Within HSE06 hybrid DFT, cubic Nb in #229 (ε_[001] = +1.5%, uniaxial) is found to have a N(E) within ~0.2 eV of E_F of 1.253 states/eV per atom and an average v_F of 6.691 10⁵ m/s.